{"formula": "monoclinic OsUNaO₆", "sg": "P2₁, monoclinic", "case": "ion: Na, by: vacancy, directions: 1", "xc": "r²SCAN (on a learned potential's structures, which DFT didn't relax again where its forces were small, with any size correction from that potential's own relaxations)", "migration barrier for Na by vacancies [eV]": 1.89}
{"formula": "layered perovskite TiLaNaO₄", "case": "ion: Na, by: vacancy, directions: 1", "xc": "r²SCAN (on a learned potential's structures, which DFT didn't relax again where its forces were small, with any size correction from that potential's own relaxations)", "migration barrier for Na by vacancies [eV]": 0.32}